First-principles data

Task: estimate the HSE06 on r2SCAN+rVV10 geometries result for charge-compensated Ga-doped tetragonal ZrO2 (P42/nmc) with Ga on 12.5% of cation sites and vacancies on 3.12% of O sites (epitaxially strained to the (001) plane of the polar phase at 0% biaxial strain, in its own lowest-energy orientation, single Zr28Ga4O62 SQS) (remark: not checked against measurements; the polar phase is strongly distorted; the tetragonal cell is distorted, and is tetragonal only on average).
Answer: HOMO offset relative to the polar Pca2_1 film, with levels aligned at the anions -0.09 eV and ΔE_CBM vs polar Pca21 film (anion alignment) -0.12 eV

Q: What does HSE06 on r2SCAN+rVV10 geometries give for polar orthorhombic (Pca21) ZrO2 with Zn on 3.12% of the cation sites and compensating vacancies on 1.56% of the O sites (clamped to the polar phase's (111) plane at 0% biaxial strain, in its own lowest orientation, one quasi-random Zr31ZnO63 cell) (remark: not checked against measurements)?
A: The HOMO offset relative to the polar Pca2_1 film, with levels aligned at the anions is 0.00 eV and the ΔE_CBM vs polar Pca21 film (anion alignment) is 0.00 eV.

Q: What does HSE06 on r2SCAN+rVV10 geometries give for tetragonal (P42/nmc) ZrO2 with Nd on 6.25% of the cation sites and compensating vacancies on 1.56% of the O sites (clamped to the polar phase's (001) plane at -2% biaxial strain, in its own lowest orientation, one quasi-random Zr30Nd2O63 cell) (remark: not checked against measurements; 4f levels left out)?
A: The HOMO offset relative to the polar Pca2_1 film, with levels aligned at the anions is -0.04 eV and the ΔE_CBM vs polar Pca21 film (anion alignment) is 0.63 eV.

Q: What does HSE06 on r2SCAN+rVV10 geometries give for polar orthorhombic (Pca21) Hf0.5Zr0.5O2 with Sr on 3.12% of the cation sites and compensating vacancies on 1.56% of the O sites (clamped to the polar phase's (111) plane at +1% biaxial strain, in its own lowest orientation, one quasi-random Zr16Hf15SrO63 cell) (remark: not checked against measurements)?
A: The HOMO offset relative to the polar Pca2_1 film, with levels aligned at the anions is 0.00 eV and the ΔE_CBM vs polar Pca21 film (anion alignment) is 0.00 eV.

Q: What does HSE06 on r2SCAN+rVV10 geometries give for barium-doped ZrO2, monoclinic P21/c polymorph, 6.25% cation-site substitution, 3.12% of O sites vacant as compensation (epitaxially strained to the (001) plane of the polar phase at 0% biaxial strain, in its own lowest-energy orientation, single Zr30Ba2O62 SQS) (remark: not checked against measurements)?
A: The HOMO offset relative to the polar Pca2_1 film, with levels aligned at the anions is -0.08 eV and the ΔE_CBM vs polar Pca21 film (anion alignment) is 0.03 eV.

Q: What does HSE06 on r2SCAN+rVV10 geometries give for antipolar orthorhombic (Pbca) ZrO2 with Ga on 6.25% of the cation sites and compensating vacancies on 1.56% of the O sites (clamped to the polar phase's (111) plane at +3% biaxial strain, in its own lowest orientation, one quasi-random Zr30Ga2O63 cell) (remark: not checked against measurements; the polar phase is strongly distorted)?
A: The HOMO offset relative to the polar Pca2_1 film, with levels aligned at the anions is -0.03 eV and the ΔE_CBM vs polar Pca21 film (anion alignment) is 0.06 eV.